Computed values

Compound  Space group  Case  Method  Remark  Result  experiment
Cl2 O1  I4$_{1}$/amd  at p = 2 GPa  r2SCAN+D3(BJ)  -  conduction-band effective mass 0.68 m0  -
Cr2 N1  Pbcn  -  OFR2  -  average DOS within approximately ±0.4 eV of the Fermi level 1.136 states/eV per atom  -
Ag1 Au1 S4  P2/c  biaxially strained by +1% in the (001) plane  PBEsol  -  ΔE vs. the undeformed cell 0.858 meV/atom; avg. in-plane stress (+ = tension) 0.761 GPa  -
Ag1 Pt5  P$\bar{6}$2m  -  PBEsol  without LO-TO splitting  highest-frequency Γ mode without LO–TO splitting 188 cm-1  -
scheelite YNbO$_{4}$  -  at p = 1.5 GPa  HSE06  -  calculated smallest valence-to-conduction band gap at the same k-point 5.755 eV  YNbO4 (C2/c) at ambient pressure: band gap 4.1 eV
Cu1 Mg4 Pd1 Pt2  R$\bar{3}$m  -  r²SCAN  -  formation energy from the elements -0.68 eV/atom  -
Co1 Si2 Sn2  C2/m  -  MACE-MPA-0 (machine-learned potential)  -  volume per atom 18.3 Å^3/atom  -
Ba1 In1 Zn1  C2/m  -  PBEsol  -  volume per atom 27.6 Å^3/atom  -